Task: estimate the HSE result for W2CrS4Se2 (P3m1, No. 156).
Answer: theoretical smallest valence-to-conduction band gap at the same k-point 1.192 eV and directionally averaged hole effective mass (harmonic mean) 0.925 m_0

Q: What does HSE12s give for barium metatantalate (P-31m, No. 162)?
A: The theoretical smallest valence-to-conduction band gap at the same k-point is 6.434 eV.
As measured, BaTa2O6 (tetragonal, P4/mbm) has a band gap of 3.8 eV.